Computed values

With M06-SX, we obtain for B₄P₃N [#44] (remark: doubtful: it includes the strain energy of another functional's geometry) a mixing energy relative to BN and BP in the Fmm2 structure of 193.6 meV/atom.